DFT results

rev-vdW-DF2 run on AlBN2 (space group R3m), (11-20) surface plane, d_slab = 5.7 Å finished: ionisation energy = 5.52 eV
DFT-PBE run on zincblende AlSb, (110) surface plane, d_slab = 6.6 Å finished: ionisation energy = 4.90 eV [experimental value: ionisation energy 5.22 eV (single crystal, (110) face, 2e+17 carriers per cm³, 300 K, p-type, photoemission threshold)]
HSE06@PBE run on PbMgSe2 (space group R-3m), (11-20) surface plane, d_slab = 6.1 Å finished: ionisation energy = 4.76 eV
PBE+D3(BJ) run on SnSiO4 (space group Cmmm), (010) surface, 9.7 Å film finished: ionisation energy = 6.93 eV
DFT-PBEsol run on BN, N-site Ge in a sheet, 1 of 16 replaced finished: ionisation energy = 5.25 eV
DFT (LDA) run on Si5C (space group I-4m2), (100) surface plane, H-capped slab of thickness 7.1 Å finished: ionisation energy = 4.20 eV
HSE06@PBE run on WMoTe4 (space group Cm), sheet, 1 layer finished: ionisation energy = 4.89 eV
optB86b-vdW run on Al2TeS, 2D form (remark: doubtful) finished: ionisation energy = 5.13 eV